DFT results

O<sub>4</sub>SiSn (space group Pmn2<sub>1</sub>, orthorhombic), +0.5% biaxial strain in the (001) plane
functional: PET-OMat-S (machine-learned potential)
energy relative to the unstrained cell: 0.554 meV/atom
mean in-plane stress, positive in tension: 1.729 GPa

rutile O<sub>2</sub>Ti, +1.5% uniaxial strain along [001]
functional: DFT-HSE06
remark: doubtful: it includes the strain energy of another functional's geometry
energy relative to the unstrained cell: 2.057 meV/atom

C, ultrathin sheet, +3% uniaxial strain along a shortest lattice vector, other dimensions held
functional: GFN1-xTB (tight binding)
energy relative to the unstrained cell: 26.06 meV/atom
uniaxial stress, positive in tension: 10.34 N/m

GaIn<sub>2</sub>O<sub>6</sub>Sc (space group R3, rhombohedral), -3% biaxial strain in the (0001) plane
functional: MACE-MPA-0 (machine-learned potential)
energy relative to the unstrained cell: 23.53 meV/atom
mean in-plane stress, positive in tension: -10.65 GPa